First-principles data

Ba$_{4}$CuAgAu$_{2}$O$_{8}$ (I4/mmm, #139), under 7.5 GPa pressure | PBEsol+DMFT | largest lasting magnetic moment of any d shell in the paramagnetic regime: 0.039 Bohr magnetons | maximum equal-time d-shell moment: 0.777 Bohr magnetons | quasi-particle mass in units of the bare band mass: 1.010
Zr2Sn3Se10 (C2/m), -0.8% uniaxial strain along [010] | rev-vdW-DF2 (remark: doubtful: the gap is so narrow that the bands may be crossed or inverted) | calculated energy gap: 0.11 eV
WS$_{2}$, isolated sheet, ε$_{biax}$ = -0.5% in plane | WC (remark: without LO-TO splitting) | maximum zone-center phonon frequency (no LO-TO splitting): 438 cm⁻¹
Ga$_{4}$C$_{2}$SSe (I-4, #82) | RPA@r2SCAN | formation energy per atom: -0.29 eV per atom